When the (010) surface of TaNbMoP3 (Cm) (6.5 Å film) is calculated with HSE, the computed band gap is 0.00 eV.
When the neutral v_Zr defect in Zr2V3W (R-3m, no. 166) (24-atom cell, from the pure elements) is calculated with PET-OMAD-S (machine-learned potential), the formation energy is 3.99 eV.
We ran EAM (force field) on Ti2CuAl4 (R3m, no. 160) and found that its volume is 16.5 Å³/atom.
We ran optPBE-vdW on the neutral Sn_Au defect (site 2 of 3) in Y6Au5Sn (Cmmm, no. 65) (36-atom cell, from the pure elements) (remark: doubtful: it includes the strain energy of another functional's geometry) and found that its formation energy is 0.72 eV.
When a (101) slab of Nb3Si2 (P4/mbm, no. 127) (7.7 Å film) is calculated with r²SCAN, the work function is 3.82 eV.
We ran r²SCAN on a (110) slab of Gd2Ge2O7 (C2/m, no. 12) (16.6 Å film) and found that its net magnetic moment is 1.27 μB/atom.
When the P_C defect (site 2 of 8) in Hf3Ta4NbC8 (Cm, no. 8) (1 in 24) is calculated with BEEF-vdW, the density of states within about 0.4 eV of the Fermi level is 0.290 states/eV per atom.
When the neutral Cu_i defect in BaCrSeO6 (C2, no. 5) (27-atom cell, from the pure elements) is calculated with GGA-PBEsol, the formation energy is 1.02 eV.
We ran r²SCAN on Ti8GaC4 (I4/m) and found that its lattice constant a is 10.55 Å and its lattice constant c is 3.111 Å.
When the Co_Mg defect (4-fold site) in Mg9Si5 (P63/m, no. 176) (1 in 18) is calculated with r²SCAN, the lattice constant a is 7.071 Å, the lattice constant c is 12.13 Å, the mean distance from the doped site to its 4 nearest neighbours is 2.403 Å and the change in volume per atom is -3.148 %.
When Co2CuAl2 (I4/mmm, no. 139) is calculated with vdW-DF2 (remark: doubtful: it includes the strain energy of another functional's geometry), the formation energy is -0.18 eV/atom.
When the neutral V_Te defect in Ti3Te2 (I4/mmm, no. 139) (45-atom cell) is calculated with mBEEF, the density of states within about 0.4 eV of the Fermi level is 0.840 states/eV per atom.
We ran LDA on a sheet of PbSnTe2 (Amm2) (1 layer) and found that its mean electron effective mass is 0.10 m_e.
We ran TPSS on the neutral V_Pt defect (site 3 of 4) in MoPt9In2 (P4/mmm, no. 123) (24-atom cell, from the pure elements) (remark: doubtful: it includes the strain energy of another functional's geometry) and found that its formation energy is 1.38 eV.
We ran HISS on a (010) slab of Cd4HgS4Se (Imm2, no. 44) (4.2 Å film) (remark: doubtful: it includes the strain energy of another functional's geometry) and found that its surface energy is 0.31 J/m2.
When the neutral As_Ga defect (next to 4 Sb) in InGa2AsSb2 (P3m1, no. 156) (24-atom cell) is calculated with r²SCAN, the density of states within about 0.4 eV of the Fermi level is 0.139 states/eV per atom.
We ran HISS on AcCuTeO6 (P312) and found that its net magnetic moment is 0.22 μB/atom.
We ran HSE on MgScHfFe (P4mm, no. 99) and found that its density of states within about 0.2 eV of the Fermi level is 0.545 states/eV per atom and its mean Fermi velocity is 4.481 10⁵ m/s.
We ran HSE on the (100) surface of Pd2ZnIn2 (P4/mbm) (6.9 Å film) (remark: doubtful: it includes the strain energy of another functional's geometry) and found that its surface energy is 1.32 J/m2.
When the (001) surface of CaNi4Si2 (P42/mnm) (7.2 Å film) is calculated with SCAN+rVV10, the work function is 3.96 eV.
We ran LDA on a (100) slab of Mg2Y2Cu (Ibam, no. 72) (12.7 Å film) and found that its density of states within about 0.2 eV of the Fermi level is 0.935 states/eV per atom.
When the neutral V_Mg defect in Mg3Y (Pm-3m, no. 221) (32-atom cell) is calculated with GGA-PBEsol, the density of states within about 0.4 eV of the Fermi level is 0.822 states/eV per atom.
We ran LDA on a neutral As vacancy (site 5 of 6) in Ga3Al5As8 (Pmm2) (64-atom cell, from the pure elements) (remark: doubtful: it includes the strain energy of another functional's geometry) and found that its formation energy is 3.79 eV.
When the Pd_Ag defect in AgInGa5 (P4/mmm, no. 123) (1 in 8) is calculated with r²SCAN, the density of states within about 0.4 eV of the Fermi level is 0.329 states/eV per atom.